{"formula": "HfF4(-111) slab", "case": "reaction Hf* + F* + Al(CH3)3(g) → Hf(CH3)* + AlF(CH3)2(g) at a top Hf atom (originally bonded to 6 F), A = 1.78 nm² per surface cell", "xc": "r²SCAN+rVV10", "remark": "not checked against measurements", "reaction energy for uptake of the ligand [eV]": 0.26}
{"formula": "amorphous In-Ga-Zn oxide (In:Ga:Zn = 3:1:2)", "case": "Zn atom (neighbours O at 1.91, 1.91 and 2.01 Å; H at 1.70 Å; nearest metal In at 2.97 Å; 1.7 Å from the defect) at interstitial H (charge -1; as H on metal; nearest metals Zn at 1.7 Å, In at 1.9 Å, In at 2.2 Å, In at 2.8 Å and In at 3.2 Å)", "xc": "r²SCAN ΔSCF", "remark": "not checked against measurements; a learned potential made the glass; usually not the lowest form at this charge; without the cell's charged background, about 0.2 eV higher per unit of positive charge", "Zn 2p XPS binding energy shift vs. the mean over Zn atoms in the defect-free film [eV]": 0.24}
{"formula": "single free-standing layer of hexagonal BN", "case": "one impact of a neutral 15 eV Ar atom, 0° incidence (along the surface normal), flight line 0.71 Å from B and 0.73 Å from N in the top plane, slab temperature 0 K, depth = distance below the highest host atom, negative if above", "xc": "r²SCAN molecular dynamics", "remark": "one trajectory, not a mean", "ΔE_pot at 1.3 fs [eV]": -0.03, "ΔE_pot at 8.9 fs [eV]": 0.15, "ΔE_pot at 16.6 fs [eV]": 1.69, "ΔE_pot at 26.4 fs [eV]": 6.89, "ΔE_pot at 28.2 fs [eV]": 7.36, "ΔE_pot at 65.7 fs [eV]": 6.04}
{"formula": "bare amorphous HfO2 plus 2.5 HCl/nm²", "case": "recoil ejection of Hf from the surface, kick along the outward normal to the Hf atom, which has 5 Hf-O and 2 Hf-Cl bonds to the surface and lies 1.56 Å below the highest atom, 1.19 nm² cell at 0 K, one trajectory after a recoil of 19.06 eV, the departing fragment being the kicked atoms with any ligands that hung on them, less any that have broken away", "xc": "r²SCAN molecular dynamics", "remark": "may be off, as the trajectory didn't conserve energy well; a learned potential made the glass", "magnetization inside the outgoing fragment's atomic spheres at 131.8 fs [μB]": 0.00, "magnetization inside the outgoing fragment's atomic spheres at 185.8 fs [μB]": 0.00, "magnetization inside the outgoing fragment's atomic spheres at 230.8 fs [μB]": 0.00, "magnetization inside the outgoing fragment's atomic spheres at 263.33 fs [μB]": 0.00, "magnetization inside the outgoing fragment's atomic spheres at 305.67 fs [μB]": 0.00}
{"formula": "monoclinic zirconium(IV) oxide", "sg": "#14", "case": "Hf-C pair (HfZr–CO), charge +4, at a 3-fold site of O, C1 symmetry, local vibrational mode: the highest of 3", "xc": "PBEsol at r²SCAN's lattice", "remark": "its lab check passed, but had no case like this; the structure may be metastable in r2SCAN", "ω_harm [cm-1]": 1281}
{"formula": "amorphous indium gallium oxide with an atomic In:Ga ratio of 2:1", "case": "nearest metal to an H on metal at interstitial H (charge -1)", "xc": "HSE06 on r²SCAN geometries", "remark": "such values missed their lab check, which had only other elements; a learned potential made the glass; some sites include a lasting rearrangement of the glass; most sites probably have a lower form", "21-site mean of the magnitude of C_Q = eQV_zz/h for In-115 where the atom in question is In [MHz]": 256, "min. absolute ¹¹⁵In QCC (C_Q, 21 In sites) [MHz]": 92, "max abs(C_Q) for ¹¹⁵In over 21 sites where that atom is In [MHz]": 467, "1σ variation over 21 In sites in the unsigned ¹¹⁵In NMR quadrupolar coupling C_Q [MHz]": 95, "magnitude of the ¹¹⁵In quadrupole coupling constant C_Q (e²qQ/h), mean of 4 sites bonded to 4 O and 1 H [MHz]": 233, "magnitude of the ¹¹⁵In quadrupole coupling constant C_Q (e²qQ/h), mean of 14 sites bonded to 5 O and 1 H [MHz]": 256}
{"formula": "luzonite AlGa3As4", "sg": "#215", "case": "C atom occupying an Al lattice site (CAl), ordered alloy, chemical potentials referenced to the elemental phases", "xc": "rev-vdW-DF2 with HSE06 band edges", "remark": "not checked against measurements", "energy of defect formation with the Fermi level at the gap centre [eV]": 4.53, "favored charge state for the Fermi level at the gap center [e]": 1}
{"formula": "F-decorated V_O near the interface between SiO2 and the polar GaN surfaces", "case": "GaN(0001)/a-SiO2, Ga face, interface 1, distance 1.2 Å into a-SiO2", "xc": "hybrid DFT (HSE06)", "remark": "one site in one model; shallow levels aren't counted; includes a wider rearrangement of the stack", "stable charge state at the VBM of GaN [e]": 1, "stable charge state at the CBM of GaN [e]": -1}
{"formula": "reaction Al(CH3)* → Al* + CH3* on Al-terminated γ-TiAl(110) precovered with 15.3 Al per nm²", "case": "lateral cell area: 1.37 nm²", "xc": "r²SCAN+rVV10//rev-vdW-DF2", "remark": "the same calculation in rev-vdW-DF2 missed its lab check on clean surfaces' barriers; the slab's lower magnetic state isn't used", "energy barrier for the surface reaction from the adsorbed initial state [eV]": 0.68, "reverse barrier height, Eb,rev, from products at infinite separation on the surface [eV]": 0.73, "TS energy shift, covered minus clean surface, gas-referenced [eV]": -0.67}
{"formula": "hydroxylated α-cristobalite SiO2(101) (single silanols, 4.9 OH/nm²)", "case": "loss peak (mostly the bend of OH bonded to Hf and Si) in the infrared difference spectrum (after less before, reacting groups only, field normal to the surface, 20 cm-1 line width) of the step O-HfBr3* + NH3 → O-HfBr2(NH2)* + HBr (earlier: HfBr4 binds at O-H and loses Br as HBr), A_cell = 1.6 nm²", "xc": "r²SCAN+rVV10", "remark": "such values missed their lab check in r2SCAN+rVV10; the product may have lower forms", "harmonic vibrational wavenumber ν̃ [cm-1]": 1146}
{"formula": "H abstraction step Rh(N,N′-dimethylacetamidinate)(CO)2* → Rh(CH3NC(CH3)NCH2)(CO)2* + H* on rhodium(111) at a NH precoverage of 5.7 nm⁻²", "case": "1.57 nm² cell, Me-amd: N,N'-dimethylacetamidinate", "xc": "harmonic transition-state theory on r²SCAN+rVV10//rev-vdW-DF2", "remark": "the same calculation in rev-vdW-DF2 missed its lab check on clean surfaces' barriers; the slab's lower magnetic state isn't used; may be too fast, as any rise to the separated fragments isn't counted", "200 °C forward rate constant, log10(k/s⁻¹)": 5.9, "300 °C forward rate constant, log10(k/s⁻¹)": 6.8, "400 °C forward rate constant, log10(k/s⁻¹)": 7.4, "log10 of the reactive sticking probability at 300 °C, assuming no blocking by the layer": 0.0}
{"formula": "uncovered (0001) face of cobalt", "case": "surface Co atom (bonded to 9 Co, and to W of the adsorbate; 0.2 Å below the adsorbate-free surface's top heavy atom) beside intact adsorbed WF6, coverage 1.19 × 10¹⁴ cm⁻²", "xc": "r²SCAN ΔSCF on r²SCAN+rVV10 geometries", "remark": "its lab check passed, but had no case like this; partly dissociated, with a bond stretched by over 18%; about the mean of a spin-split line", "Co 2p3/2 core-level shift with respect to the substrate line [eV]": 0.06, "Co 2p3/2 core-level shift excluding final-state screening, relative to the same line of the substrate [eV]": 0.07, "final-state contribution to the Co 2p3/2 core-level shift relative to the substrate peak [eV]": -0.01}
{"formula": "uncovered (110) face of molybdenum", "case": "C atom (in C5H4; bonded to 2 C, and to 2 Mo of the surface) of the adsorbed product of the step C5H5* → C5H4* + H* (earlier: Cp is adsorbed alone), coverage 0.89 × 10¹⁴ cm⁻²", "xc": "r²SCAN ΔSCF on r²SCAN+rVV10 geometries", "remark": "not checked against measurements; the product may have lower forms", "core-level C 1s binding-energy shift (relative to C bonded to H and 2 C in gaseous CpH, C-C 1.35 to 1.46 Å, after adding the adsorbate-free surface's work function) [eV]": -1.81, "initial-state part of the C 1s shift (relative to C bonded to H and 2 C in gaseous CpH, C-C 1.35 to 1.46 Å, after adding the adsorbate-free surface's work function) [eV]": 1.64, "final-state (screening) part of the C 1s shift (relative to C bonded to H and 2 C in gaseous CpH, C-C 1.35 to 1.46 Å, after adding the adsorbate-free surface's work function) [eV]": -3.45}
{"formula": "amorphous indium gallium oxide with an atomic In:Ga ratio of 1:2", "case": "O atom (bonded to 2 In and 1 Ga; to 1 In and 2 Ga without the defect; 2.57 Å from the defect) at an O vacancy holding one H (charge -1; as H on metal; the missing O was bonded to 3 Ga; nearest metals Ga at 1.9 Å, Ga at 2.2 Å, Ga at 2.5 Å, Ga at 2.5 Å and Ga at 2.9 Å)", "xc": "HSE06 on r²SCAN geometries", "remark": "such values missed their lab check; a learned potential made the glass; metals trap two of the electrons, and in HSE06 such forms are almost never as stable as charge +1; includes a lasting rearrangement of the glass; the sign means little, as η is near 1", "oxygen-17 quadrupolar coupling C_Q [MHz]": 3.54}
{"formula": "Co(CH2CHCH2)(CO)3 adsorbed on the mixed cobalt/silicon-terminated (100) face of CoSi already carrying 20.5 cobalt adatoms per square nanometer", "case": "lateral cell area: 1.56 nm²", "xc": "rev-vdW-DF2", "remark": "an adsorbed state may be short-lived; it may split as it lands", "net Bader charge of the adsorbate [e]": -1.66, "adsorption-induced work function shift Δφ [eV]": 0.04, "maximum harmonic vibrational wavenumber of the adsorbate [cm-1]": 3096}
{"formula": "amorphous indium gallium oxide with an atomic In:Ga ratio of 1:5", "case": "14 non-hydroxyl O atoms (those within 4 Å of the defect) at interstitial H (charge +1; as a hydroxyl; nearest metals Ga at 2.3 Å, Ga at 2.5 Å, Ga at 2.6 Å, Ga at 3.0 Å and Ga at 3.2 Å)", "xc": "DFT (r2SCAN)", "remark": "not checked against measurements; a learned potential made the glass; without the cell's charged background, about 0.2 eV higher per unit of positive charge", "average defect-induced change in the initial-state O 1s binding energy of the same atoms [eV]": 0.22}